{"compound": "SiSn", "space_group": "P4322", "system": "(001) surface, 8.9 Å film, hydrogen-capped", "method": "DFT (r2SCAN)", "theoretical smallest direct gap [eV]": 1.504}
{"compound": "Y₂Sc₄Sn₃O₂(101)", "space_group": "I4/mmm", "system": "12.8 Å film", "method": "vdW-DF2", "remark": "doubtful: it includes the strain energy of another functional's geometry", "surface energy [J/m2]": 1.0}
{"compound": "InGaTe3", "space_group": "Cc", "system": "(010) surface, 19.2 Å film", "method": "DFT (PBEsol)", "theoretical smallest direct gap [eV]": 0.871}
{"compound": "Pt₄B", "space_group": "R3̄m", "method": "hybrid DFT (HSE06)", "density of states within about 0.2 eV of the Fermi level [states/eV per atom]": 0.451}
{"compound": "BaGeAs(112̄0)", "space_group": "P6̄m2", "system": "4.6 Å film", "method": "optB88-vdW", "density of states within about 0.2 eV of the Fermi level [states/eV per atom]": 0.463}
{"compound": "FeCo₇Pt₈", "space_group": "C2/m", "method": "DFT (r2SCAN)", "density of states within about 0.4 eV of the Fermi level [states/eV per atom]": 0.774, "spin polarisation near the Fermi level [%]": -59.16, "largest spin moment on one atom [μB]": 3.281}
{"compound": "Sc8Sn3Bi", "space_group": "I4mm", "method": "MACE-MPA-0 (machine-learned potential)", "formation energy [eV/atom]": -0.6}
{"compound": "chalcopyrite CdGeP₂", "space_group": "I4̄2d", "system": "hafnium atom occupying a cadmium lattice site, 1 in 16", "method": "DFT (LDA)", "remark": "doubtful: the moment doesn't fit the electron count, so bands are partly filled on this k-mesh", "net spin moment of the cell [μB]": 1.747, "largest spin moment on one atom [μB]": 0.708}
{"compound": "NbMoS₄", "space_group": "Pmmn", "system": "2D form, 1 layer", "method": "rev-vdW-DF2", "density of states within about 0.2 eV of the Fermi level [states/eV per atom]": 0.532}
{"compound": "CsYIn2Br6", "space_group": "R3", "method": "DD-r2SCANH", "theoretical widest gap near the Fermi level [eV]": 4.595, "theoretical gap between filled and empty levels [eV]": 4.595}
{"compound": "W2Co3Ni3", "space_group": "R32", "method": "hybrid DFT (HSE06)", "remark": "doubtful: it includes the strain energy of another functional's geometry", "formation energy [eV/atom]": 0.4}
{"compound": "In₄AlPSb₄(100)", "space_group": "Imm2", "system": "4.4 Å film", "method": "DFT (r2SCAN)", "ionization potential [eV]": 5.2}
{"compound": "Sb2AsS2", "space_group": "C2/m", "system": "Al substituting for As, 1 in 6", "method": "BEEF-vdW", "substitution energy [eV]": 0.7}
{"compound": "SbPS3", "space_group": "Pmn21", "method": "r2SCAN+D3(BJ)", "remark": "doubtful: the cell and its end members may not have kept one structure", "energy of mixing from Sb2S3 and P2S3 in the Pnma structure [meV/atom]": 51.96}
{"compound": "Ca2CdHgGe2", "space_group": "P-4m2", "method": "DFT (LDA)", "density of states within about 0.4 eV of the Fermi level [states/eV per atom]": 0.314}
{"compound": "Zr₂Ge₃SiN₈", "space_group": "R3m", "system": "tin atom occupying a silicon lattice site, 1 in 4", "method": "DFT (r2SCAN)", "lattice constant a [Å]": 6.026, "lattice constant c [Å]": 15.10, "mean distance from the doped site to its 3 nearest neighbours [Å]": 2.054, "change in volume per atom [%]": -1.332}
{"compound": "Sc₂Ti₂BiSb", "space_group": "I4mm", "method": "hybrid DFT (HSE06)", "density of states within about 0.4 eV of the Fermi level [states/eV per atom]": 0.834}
{"compound": "KFeMo₂O₈(101̄0)", "space_group": "P3̄m1", "system": "9.8 Å film", "method": "DFT (PBEsol)", "ionization potential [eV]": 5.5}
{"compound": "Cu₂GaAlTe₄", "space_group": "I4̄2m", "system": "lead atom occupying a copper lattice site, 1 in 8", "method": "SCAN+rVV10", "remark": "doubtful: it includes the strain energy of another functional's geometry", "substitution energy [eV]": 1.5}
{"compound": "Ni3Ga2Al", "space_group": "P4/mmm", "system": "(110) surface, 4.0 Å film", "method": "DFT (r2SCAN)", "remark": "doubtful", "density of states within about 0.2 eV of the Fermi level [states/eV per atom]": 0.617}
{"compound": "CuNiSbS3", "space_group": "P212121", "system": "(001) surface, 12.1 Å film", "method": "HISS", "theoretical band gap [eV]": 2.2}
{"compound": "RuCoAl", "space_group": "F4̄3m", "system": "neutral ruthenium-site vacancy, 24-atom cell, from the pure elements", "method": "DFT (r2SCAN)", "remark": "doubtful: it includes the strain energy of another functional's geometry", "formation energy [eV]": 1.3}
{"compound": "wurtzite GaN", "space_group": "P63mc", "system": "Eu substituting for Ga, 1 in 18", "method": "TASK", "net spin moment of the cell [μB]": 6, "largest spin moment on one atom [μB]": 6.018}
{"compound": "MnVSb₂O₈(100)", "space_group": "Cmmm", "system": "9.7 Å film", "method": "hybrid DFT (HSE06)", "theoretical band gap [eV]": 0.0}